crystal  symmetry  system  functional  calculated width of the largest electronic gap close to E$_{F}$ [eV]  calculated HOMO-LUMO energy gap ΔE$_{HL}$ [eV]  experimental value
ordered In$_{0.5}$Al$_{0.5}$N  Cm, #8  -  DFT (PBEsol)  1.113  1.113  In0.5Al0.5N (alloy, wurtzite, P63mc): optical gap 2.56 eV (film, sputtered on sapphire, degenerate n-type 10^20-10^21 cm-3, Burstein-Moss shifted)
ordered Sn$_{0.125}$Ge$_{0.125}$Si$_{0.75}$O$_{2}$  C2, #5  V$_\text{O}$ (q = 0) defect (site 4 of 8), simulation box of 24 atoms  PBE0@PBE  6.938  6.938  -
Al3GaSb3Bi  Pmm2  -  HSEsol  1.204  1.204  -
Hf$_{2}$SnS$_{6}$  -  sheet  WC  1.050  1.050  -